Calculated properties

Within HSE06, the (Sn_{In} + Mg_{In}) complex in c-In2O3 (charge +1, spin 1/2, on the In site with 6 O at a mean 2.18 Å and the In site with 6 O at a mean 2.19 Å, about C1 symmetry, nucleus: In with 6 O at 2.16 to 2.29 Å, 2.29 Å from the atom with the most spin) (remark: the isotropic part lacks core polarization) is found to have a principal ¹¹⁵In hyperfine value (smallest in size) of -55.3 MHz, a principal ¹¹⁵In hyperfine value (middle in size) of -56.7 MHz and a principal ¹¹⁵In hyperfine value (largest in size) of -62.4 MHz.